Crystal	Functional	Remark	Result
the gas-phase reaction SnMe3(NEt2) → SnMe2(NEt2) + Me	a collision-limit estimate on r2SCAN-D4//PBE0-D3(BJ)	not checked against measurements	log10 of an upper bound on the high-pressure rate constant in s⁻¹ at 200 °C -8.4; log10 of an upper bound on the high-pressure rate constant in s⁻¹ at 300 °C -3.7; log10 of an upper bound on the high-pressure rate constant in s⁻¹ at 400 °C -0.4
the gas-phase reaction Fe(CO)4(OH2) → Fe(CO)3(OH2) + CO	a collision-limit estimate on r2SCAN-D4//PBE0-D3(BJ)	not checked against measurements; a ground state's spin is unsure	log10 of an upper bound on the high-pressure rate constant in s⁻¹ at 200 °C 5.3; log10 of an upper bound on the high-pressure rate constant in s⁻¹ at 300 °C 7.8; log10 of an upper bound on the high-pressure rate constant in s⁻¹ at 400 °C 9.5
gas-phase reaction SeH(NMe2) → SeH + NMe2	a collision-limit estimate on CCSD(T)//PBE0-D3(BJ)	not checked against measurements	log10 of an upper bound on the high-pressure rate constant in s⁻¹ at 200 °C -4.3; log10 of an upper bound on the high-pressure rate constant in s⁻¹ at 300 °C -0.4; log10 of an upper bound on the high-pressure rate constant in s⁻¹ at 400 °C 2.3
gas-phase reaction Ti(nPr)4 → Ti(nPr)3 + nPr	a collision-limit estimate on ωB97M-V//PBE0-D3(BJ)	not checked against measurements	log10 of an upper bound on the high-pressure rate constant in s⁻¹ at 200 °C -7.1; log10 of an upper bound on the high-pressure rate constant in s⁻¹ at 300 °C -2.4; log10 of an upper bound on the high-pressure rate constant in s⁻¹ at 400 °C 0.9
gas-phase reaction Co(CF3)(CO)4 → Co(CF3)(CO)3 + CO	a collision-limit estimate on PBE0-D3(BJ)	not checked against measurements; a ground state's spin is unsure	log10 of an upper bound on the high-pressure rate constant in s⁻¹ at 200 °C 4.4; log10 of an upper bound on the high-pressure rate constant in s⁻¹ at 300 °C 6.9; log10 of an upper bound on the high-pressure rate constant in s⁻¹ at 400 °C 8.7
gas-phase reaction SiH3(NEt2) → SiH2(NEt2) + H	a collision-limit estimate on CCSD(T)//PBE0-D3(BJ)	not checked against measurements	log10 of an upper bound on the high-pressure rate constant in s⁻¹ at 200 °C -24.3; log10 of an upper bound on the high-pressure rate constant in s⁻¹ at 300 °C -17.1; log10 of an upper bound on the high-pressure rate constant in s⁻¹ at 400 °C -12.0
the gas-phase reaction GaF → Ga + F	a collision-limit estimate on PBE0-D3(BJ)	not checked against measurements	log10 of an upper bound on the high-pressure rate constant in s⁻¹ at 200 °C -47.2; log10 of an upper bound on the high-pressure rate constant in s⁻¹ at 300 °C -36.3; log10 of an upper bound on the high-pressure rate constant in s⁻¹ at 400 °C -28.6
gas-phase reaction [BH2(vinyl)]2 → 2 BH2(vinyl)	a collision-limit estimate on PBE0-D3(BJ)	not checked against measurements	log10 of an upper bound on the high-pressure rate constant in s⁻¹ at 200 °C 3.6; log10 of an upper bound on the high-pressure rate constant in s⁻¹ at 300 °C 6.4; log10 of an upper bound on the high-pressure rate constant in s⁻¹ at 400 °C 8.3
gas-phase reaction Mo(PF3)4 → Mo(PF3)3 + PF3	a collision-limit estimate on ωB97M-V//PBE0-D3(BJ)	not checked against measurements	log10 of an upper bound on the high-pressure rate constant in s⁻¹ at 200 °C 3.3; log10 of an upper bound on the high-pressure rate constant in s⁻¹ at 300 °C 6.0; log10 of an upper bound on the high-pressure rate constant in s⁻¹ at 400 °C 7.9
gas-phase reaction Rh(EtCp)(C2H4)2 → Rh(C2H4)2 + EtCp	a collision-limit estimate on CCSD(T)//PBE0-D3(BJ)	not checked against measurements	log10 of an upper bound on the high-pressure rate constant in s⁻¹ at 200 °C -19.9; log10 of an upper bound on the high-pressure rate constant in s⁻¹ at 300 °C -12.8; log10 of an upper bound on the high-pressure rate constant in s⁻¹ at 400 °C -7.8
gas-phase reaction BiH2(vinyl) → BiH2 + vinyl	a collision-limit estimate on CCSD(T)//PBE0-D3(BJ)	not checked against measurements	log10 of an upper bound on the high-pressure rate constant in s⁻¹ at 200 °C -7.6; log10 of an upper bound on the high-pressure rate constant in s⁻¹ at 300 °C -3.1; log10 of an upper bound on the high-pressure rate constant in s⁻¹ at 400 °C 0.1
gas-phase reaction Sb(OMe)3 → Sb(OMe)2 + OMe	a collision-limit estimate on r2SCAN-D4//PBE0-D3(BJ)	not checked against measurements	log10 of an upper bound on the high-pressure rate constant in s⁻¹ at 200 °C -14.0; log10 of an upper bound on the high-pressure rate constant in s⁻¹ at 300 °C -8.3; log10 of an upper bound on the high-pressure rate constant in s⁻¹ at 400 °C -4.3
the gas-phase reaction TiCl2(NH2)2 → TiCl(NH2)2 + Cl	a collision-limit estimate on ωB97M(2)//PBE0-D3(BJ)	not checked against measurements	log10 of an upper bound on the high-pressure rate constant in s⁻¹ at 200 °C -28.7; log10 of an upper bound on the high-pressure rate constant in s⁻¹ at 300 °C -20.8; log10 of an upper bound on the high-pressure rate constant in s⁻¹ at 400 °C -15.2
the gas-phase reaction WOF4(AsH3) → WOF4 + AsH3	a collision-limit estimate on PBE0-D3(BJ)	not checked against measurements	log10 of an upper bound on the high-pressure rate constant in s⁻¹ at 200 °C 12.3; log10 of an upper bound on the high-pressure rate constant in s⁻¹ at 300 °C 12.9
gas-phase reaction Si(NMe2)3(NiPr2) → Si(NMe2)3 + NiPr2	a collision-limit estimate on r2SCAN-D4//PBE0-D3(BJ)	not checked against measurements	log10 of an upper bound on the high-pressure rate constant in s⁻¹ at 200 °C -16.1; log10 of an upper bound on the high-pressure rate constant in s⁻¹ at 300 °C -9.5; log10 of an upper bound on the high-pressure rate constant in s⁻¹ at 400 °C -4.9
the gas-phase reaction SiMeF3 → SiF3 + Me	a collision-limit estimate on ωB97M(2)//PBE0-D3(BJ)	not checked against measurements	log10 of an upper bound on the high-pressure rate constant in s⁻¹ at 200 °C -29.0; log10 of an upper bound on the high-pressure rate constant in s⁻¹ at 300 °C -20.7; log10 of an upper bound on the high-pressure rate constant in s⁻¹ at 400 °C -14.9